Simulation summary

[r2SCAN+rVV10] amorphous HfO2 with 6.7 OH per nm², HfCl4 adsorbed on a full inhibitor layer of FC6H4NH2 (bound by FC6H4NH2 + OH* → C6H5NF* + H2O; 3.3 per nm²), less one molecule per cell,, 1.19 nm² cell (remark: not checked against measurements; includes a rearrangement of the surface; one patch of a glass that a learned potential made): energy of molecular adsorption, with negative values meaning bound = -2.77 eV
[rev-vdW-DF2//r2SCAN+rVV10] NH/TiN(111) (1 ML, adsorbed at the next-layer N sites), tricarbonyl(trimethylenemethane)ruthenium adsorbed, surface cell area 0.93 nm² (remark: not checked against measurements): energy of molecular adsorption, with negative values meaning bound = -0.42 eV
[r2SCAN+rVV10] ruthenium (0001) surface with an ordered (2×2) oxygen adlayer in hcp hollows at 1/4 monolayer coverage, HfCl4 adsorbed on a full inhibitor layer of (dimethylamino)trimethylsilane (bound by SiMe3(NMe2) → SiC3H9* + C2H6N*; 1.1 per nm²), less one molecule per cell,, surface cell area 1.76 nm² (remark: not checked against measurements): energy of molecular adsorption, with negative values meaning bound = -3.02 eV
[optB88-vdW//r2SCAN+rVV10] amorphous SiO2 with 4.1 OH per nm², bis(N,N'-diisopropylacetamidinato)cobalt adsorbed, 1.45 nm² cell (remark: not checked against measurements; one patch of a glass that a learned potential made; the slab has a lower form): energy of molecular adsorption, with negative values meaning bound = -1.87 eV